Q: What does SCAN give for LiAg₃I₄ (P4̄3m, #215)?
A: The calculated band gap is 2.28 eV.

Q: What does DFT (PBEsol) give for the (110) surface of Fe2Ni (Cmme) (5.8 Å film) (remark: doubtful: the cell's symmetry or starting geometry may have kept it from a lower structure)?
A: The surface energy is 2.82 J/m².

Q: What does PW91 give for L12 Pt₃Pb?
A: The density of states within about 0.4 eV of the Fermi level is 0.309 states/eV per atom.

Task: estimate the SevenNet-0 (machine-learned potential) result for LaCeNi5Cu5 (Amm2).
Answer: bulk modulus 123 GPa

Task: estimate the DFT (PBEsol) result for ZrSi₄GeN₈ (I4̄, #82).
Answer: calculated band gap 2.24 eV

Q: What does DFT (r2SCAN) give for V_As⁰ in Cd₂AsP₃ (C2, #5) (24-atom supercell, referenced to the pure elements) (remark: doubtful: it includes the strain energy of another functional's geometry)?
A: The formation energy is 2.20 eV.

Task: estimate the hybrid DFT (HSE06) result for Ga₂ScAlO₆ (P1, #1).
Answer: calculated band gap 4.89 eV

Q: What does PBE0 give for V_P⁰ (site 2 of 5) in GaAl₄P₅ (Cm, #8) (30-site supercell)?
A: The calculated widest gap near the Fermi level is 1.242 eV, the calculated gap between filled and empty levels is 1.153 eV, the net spin moment of the cell is 1 μB and the largest spin moment on one atom is 0.172 μB.

Task: estimate the DFT (PBEsol) result for Nᵢ⁰ in fcc cobalt metal (27-atom supercell, referenced to the pure elements) (remark: doubtful).
Answer: formation energy -0.22 eV

Task: estimate the PET-OMat-S (machine-learned potential) result for Ga_Sn in SnGe (R3̄m, #166) (1 in every 14 substituted).
Answer: substitution energy -0.03 eV

Task: estimate the r²SCAN+D3(BJ) result for an isolated sheet of palladium thiophosphate (P3̄m1, #164) (1L nanosheet).
Answer: cleavage energy 0.41 J/m²

Task: estimate the DFT (PBE) result for SnGe₂O₆ (C2, #5).
Answer: bulk modulus 29 GPa

Q: What does DFT (PBEsol) give for γ-dimagnesium silicate?
A: The lattice constant a is 8.098 Å, the density is 3.519 g/cm³, the mean distance to the nearest neighbour is 1.791 Å and the mean distance from Si to its 4 nearest neighbours is 1.680 Å.
In experiments on it, a = 8.082 Å (spinel) and the density is 3.563 g/cm³ (γ (ringwoodite), 298 K).

Task: estimate the rev-vdW-DF2 result for SnSi₂Ge₃ (P3m1, #156).
Answer: density of states within about 0.2 eV of the Fermi level 0.054 states/eV per atom

Task: estimate the HSE06@PBE result for N_P in Al₄PAs₂Sb (P4̄2m, #111) (1 in every 8 substituted).
Answer: calculated widest gap near the Fermi level 1.066 eV and calculated gap between filled and empty levels 1.066 eV

Task: estimate the DFT (PBEsol) result for N substituting for O in rutile GeO2 (P42/mnm) (under -2% of biaxial strain in the (001) plane, 1 in 16).
Answer: net spin moment of the cell 1 μB

Task: estimate the PBE+D3(BJ) result for the (112̄0) facet of AgAl (P6̄m2, #187) (4.5 Å thick layer) (remark: doubtful).
Answer: density of states within about 0.2 eV of the Fermi level 0.531 states/eV per atom

Task: estimate the DFT-LDA result for a sheet of BiSbSe3 (R3m) (1 layer).
Answer: ionization potential 5.77 eV

Task: estimate the DFT (PBE) result for the (001) facet of FeB-type titanium monoboride (11.3 Å thick layer).
Answer: density of states within about 0.2 eV of the Fermi level 0.693 states/eV per atom

Task: estimate the DFT (PBE) result for the (010) surface of GeSi3C (Cm) (7.1 Å film).
Answer: electron affinity 4.68 eV

Task: estimate the DFT (PBE) result for the (100) facet of CoCuGe₂ (Pmn2₁, #31) (3.5 Å thick layer).
Answer: work function 4.68 eV

Task: estimate the HSE06@PBE result for the (111) surface of fluorite CdF2 (Fm-3m) (12.7 Å film).
Answer: ionization potential 9.97 eV
Experiment gives CdF2 (Fm-3m) an ionisation energy of 11.7 eV (photoemission threshold, Ar-sputtered and annealed surface, UPS).

Q: What does DFT-LDA give for an isolated sheet of TiPS₃ (R3̄, #148) (thickness of 2 layers)?
A: The calculated band gap is 0.00 eV.

Q: What does DFT (PBE) give for the (112̄0) facet of LiFeN (P6₃mc, #186) (8.8 Å thick layer) (remark: doubtful: it includes the strain energy of another functional's geometry)?
A: The surface energy is 1.54 J/m².